DFT results

A15 SnV₃ by r²SCAN → density of states N(E) averaged over approximately EF ± 0.2 eV 1.291 states/eV per atom
epsilon-Cu3Sn (Pmmn), +3.6% biaxial strain in the (001) plane by PBE+D3(BJ) → density of states N(E) averaged over approximately EF ± 0.2 eV 0.252 states/eV per atom
PtRuTiSi₂ (I4̄m2), on the lattice of ZrRuPtSi2 by PBE → density of states N(E) averaged over approximately EF ± 0.2 eV 0.570 states/eV per atom, free-carrier plasma energy averaged over all directions 4.133 eV, basal-plane Drude plasma energy ħω_p 3.627 eV, ωp ∥ c 4.993 eV, bulk resistivity × MFP, directional mean 12.86 10⁻¹⁶ Ω m², ρλ figure of merit for basal-plane transport 15.89 10⁻¹⁶ Ω m²
Al₄Ba (I4/mmm), at 8 GPa by MS2 → density of states N(E) averaged over approximately EF ± 0.2 eV 0.221 states/eV per atom